transition-state theory on rev-vdW-DF2//r2SCAN+rVV10 predicts that the etch step (*Si)GeHF2 + HF(g) + H2O(g) → *SiH + GeHF3(g) + H2O(g) (HF breaking the last Ge-Si back bond, with H2O as the proton's relay) on Si(111) with a single hydrogen atom chemisorbed on each first-layer silicon atom (cell area 1.15 nm²) (remark: r2SCAN+rVV10 missed its lab check on barriers) has a log base 10 of the per-second reaction rate constant of the adsorbed species at 25 °C of -15.7, a log base 10 of the per-second reaction rate constant of the adsorbed species at 250 °C of -4.2 and a log base 10 of the per-second reaction rate constant of the adsorbed species at 600 °C of 1.9.
r2SCAN+SOC + Boltzmann transport with a constant mean free path gives AsGa2Rh5 [Pbam, #55] (after r2SCAN structural relaxation, unit cell with c < a < b) (remark: the same calculation in r2SCAN missed its lab check) an ordinary low-field Hall coefficient R_H for B ∥ a at 295 K (negative for electrons) of 0.565 ×10⁻¹⁰ m³/C, a normal Hall coefficient at 295 K (low field along b, negative for n-type conduction) of 0.604 ×10⁻¹⁰ m³/C, an ordinary part of the weak-field Hall coefficient at 295 K for H//c (R_H < 0 if electron-like) of 1.18 ×10⁻¹⁰ m³/C and a 295 K ordinary Hall coeff. (low field, avg. over directions, − for electrons, + for holes) of 0.784 ×10⁻¹⁰ m³/C.
HSE06 on r2SCAN+rVV10 geometries gives wurtzite AlN with Gd on 33.3% of the cation sites ((0001) film at -1% biaxial strain, one quasi-random Al32Gd16N48 cell, uniform polarization reversal through the layered hexagonal structure) (remark: not checked against measurements) a transition-state energy for polarization switching, relative to the initial polar state of 415.9 meV per formula unit.
RPBE gives the Nb(Co) defect in fluorite-type cobalt disilicide (remark: not checked against measurements) an algebraically smallest eigenvalue of P_ij, the elastic dipole tensor (positive if the crystal expands) of 3.7 eV, an intermediate principal elastic dipole component (sign convention: positive = expansive) of 19.3 eV and a largest principal value of the elastic dipole tensor (positive for lattice expansion) of 19.3 eV.